First-principles data

DFT (PBEsol) gives YCo2Ni2B (C222) an average distance from Co to its 2 nearest neighbors of 2.021 Å.